compound, space group, theory, result
Ba2IrTaO6, "Fm-3m, cubic", r2SCAN + spin-orbit coupling, r2SCAN gap with the coupling 1.80 eV
NiIrS4, "P2_1/c, monoclinic", r2SCAN, log moment slope with log volume 1.47; hydrostatic bulk modulus 120 GPa
MnAlSiO5, "Pnnm, orthorhombic", r2SCAN+U shifted to the HSE06 gap, onset of direct absorption at 1 per μm 4.07 eV; calculated onset above band gap 0.19 eV; onset of direct absorption at 10 per μm 4.11 eV; direct absorption at 589 nm 0.00 per μm; efficiency of an ideal solar cell 0.5 μm thick by direct absorption 0.0 %
Ta2Pd3Se8, "Pbam, orthorhombic", r2SCAN, bulk over shear modulus 1.47; longitudinal sound speed 2.59 km/s; transverse sound speed 1.55 km/s; mean sound speed 1.71 km/s; Debye temperature 178 K; minimum lattice thermal conductivity 0.38 W/(m K)
Cu2AgGa2, "Cmmm, orthorhombic", r2SCAN, formation energy 0.00 eV/atom
CsMgVBr6, C2, r2SCAN+U+rVV10, mean Bader charge (Cs) 0.88 e; mean Bader charge (Mg) 1.71 e; mean Bader charge (V) 1.65 e; mean Bader charge (Br) -0.71 e
Sr3YAg4, "P4/mmm, tetragonal", r2SCAN, plasma frequency 4.68 eV; rms Fermi velocity 5.39 ×10⁵ m/s; resistivity times mean free path 13.1 ×10⁻¹⁶ Ω m²; lowest plasma frequency 4.27 eV; highest plasma frequency 4.87 eV; resistivity times mean free path along best axis 12.1 ×10⁻¹⁶ Ω m²
Fe3Co, "P4/nmm, tetragonal", r2SCAN, "electrons per atom (filled shells, Fe 3d) 6.7; band centre from the Fermi level (filled shells, Fe 3d) -2.67 eV; electrons per atom (filled shells, Co 3d) 7.8; band centre from the Fermi level (filled shells, Co 3d) -2.69 eV"